Calculated properties

amorphous indium gallium oxide with an atomic In:Ga ratio of 1:1, O atom (bonded to 2 In and 1 Ga; 2.50 Å from the defect) at an O vacancy holding one H (charge -1; as H on metal; the missing O was bonded to 4 In; nearest metals In at 2.1 Å, In at 2.3 Å, In at 2.3 Å, In at 2.6 Å and Ga at 3.1 Å)
functional: r²SCAN
remark: not checked against measurements; a learned potential made the glass; it may ionize in a larger cell; metals trap two of the electrons, and in HSE06 such forms are almost never as stable as charge +1; without the cell's charged background, about 0.2 eV higher per unit of positive charge; with the core hole its sign may differ
initial-state O 1s binding-energy shift (relative to its element's mean in the defect-free film): -0.31 eV
initial-state O 1s binding-energy shift (relative to the same atom without the defect): 0.07 eV

amorphous InGaZnO4 of low density (5.53 g/cm³), O atom (bonded to 3 In; 3.23 Å from the defect) at an O vacancy holding one H (charge +1; as H on metal; the missing O was bonded to 2 In and 1 Ga; nearest metals Ga at 2.0 Å, In at 2.1 Å, In at 2.7 Å, Ga at 3.0 Å and Zn at 3.3 Å)
functional: r²SCAN
remark: not checked against measurements; a learned potential made the glass; without the cell's charged background, about 0.2 eV higher per unit of positive charge; with the core hole its sign may differ
initial-state O 1s binding-energy shift (relative to its element's mean in the defect-free film): -0.69 eV
initial-state O 1s binding-energy shift (relative to the same atom without the defect): 0.08 eV

amorphous phase of In-Ga-Zn-O with 3:1:1 cation stoichiometry, O atom (bonded to 1 In and 3 Zn; 2.91 Å from the defect) at an O vacancy holding one H (charge -1; as H on metal; the missing O was bonded to 3 In; nearest metals In at 1.8 Å, In at 2.0 Å, In at 2.5 Å, Zn at 2.6 Å and In at 3.6 Å)
functional: r²SCAN
remark: not checked against measurements; a learned potential made the glass; metals trap two of the electrons, and in HSE06 such forms are almost never as stable as charge +1; without the cell's charged background, about 0.2 eV higher per unit of positive charge; with the core hole its sign may differ
initial-state O 1s binding-energy shift (relative to its element's mean in the defect-free film): -0.29 eV
initial-state O 1s binding-energy shift (relative to the same atom without the defect): -0.24 eV

amorphous phase of In-Ga-Zn-O with 5:1:6 cation stoichiometry, O atom (bonded to 2 In and 2 Zn; 2.74 Å from the defect) at an O vacancy (charge +2; the missing O was bonded to 2 In and 2 Zn; nearest metals Zn at 2.3 Å, In at 2.4 Å, Zn at 2.5 Å, In at 2.6 Å and Zn at 3.0 Å)
functional: r²SCAN
remark: not checked against measurements; a learned potential made the glass; without the cell's charged background, about 0.2 eV higher per unit of positive charge; with the core hole its sign may differ
initial-state O 1s binding-energy shift (relative to its element's mean in the defect-free film): 0.01 eV
initial-state O 1s binding-energy shift (relative to the same atom without the defect): 0.25 eV